DFT results

monoclinic Cd₂AuGaSe₄ (space group Cm) / r²SCAN+rVV10 / density 6.59 g/cm³ / energy above competing phases 109 meV/atom / cohesive energy 3.03 eV/atom
trigonal AgSb₄Te₇ (space group P3̄m1) / HSE06+D3 / density 7.16 g/cm³ / energy above competing phases 6 meV/atom
kappa-gallia / r2SCAN / density 6.13 g/cm³ / cohesive energy 4.91 eV/atom [measured: Ga2O3 (alpha, R-3c): density = 6.44 g/cm³; Ga2O3 (β, monoclinic, C2/m): cohesive energy = 4.9031 eV per atom (0 K)]
orthorhombic Cr₃Ir₇ (space group Amm2) / r2SCAN / density 18.27 g/cm³ / energy above competing phases 67 meV/atom / cohesive energy 6.22 eV/atom / states at Fermi level 0.61 per eV per atom
tetragonal ordered Cd₀.₅Zn₀.₅Se (space group P4̄m2) / r2SCAN / density 5.43 g/cm³ / energy above competing phases 15 meV/atom
orthorhombic MnV₂O₅ (space group Cmcm) / r2SCAN / density 4.37 g/cm³ / energy above competing phases 25 meV/atom / cohesive energy 5.83 eV/atom
cubic KBaGdWO₆ (space group F4̄3m) / r2SCAN / density 6.87 g/cm³ / energy above competing phases 1 meV/atom / cohesive energy 6.14 eV/atom
tetragonal Pt₅Ag (space group P4/mmm) / r2SCAN / density 19.24 g/cm³ / energy above competing phases 32 meV/atom / cohesive energy 5.21 eV/atom / states at Fermi level 1.36 per eV per atom
tetragonal LaC (space group I4/mmm) / r²SCAN+rVV10 / density 6.20 g/cm³ / energy above competing phases 514 meV/atom / cohesive energy 5.74 eV/atom / states at Fermi level 0.70 per eV per atom
rhombohedral Th₂SeI₂ (space group R3̄m) / rev-vdW-DF2 / density 7.91 g/cm³ / energy above competing phases 19 meV/atom / states at Fermi level 0.53 per eV per atom
tetragonal KAlF₄ (potassium aluminum tetrafluoride) (space group P4/mbm) / r²SCAN+rVV10 / density 3.09 g/cm³ / energy above competing phases -2 meV/atom / cohesive energy 5.05 eV/atom
rhombohedral Sb₂Se₂S (space group R3̄m) / HSE06+D3 / density 5.87 g/cm³ / energy above competing phases 29 meV/atom